Crystal & Method & Remark & Refractive index at 633 nm \\
\hline
non-crystalline (In$_2$O$_3$)$_{0.5}$(GeO$_2$)$_{0.462}$(Ga$_2$O$_3$)$_{0.038}$ & r2SCAN with HSE06's shift & a learned potential made the glass & 2.011 \\